{"compound": "bixbyite diindium trioxide", "space_group": "Ia-3, #206", "system": "N–Ga defect pair (N_O–Ga_In)", "method": "HSE06", "ε(3+/2+) − E_v [eV]": 1.21, "E_c − ε(3+/2+) [eV]": 1.39, "ε(2+/+) − E_v [eV]": 1.93, "E_c − ε(2+/+) [eV]": 0.68, "ε(+/0) − E_v [eV]": 1.95, "E_c − ε(+/0) [eV]": 0.66}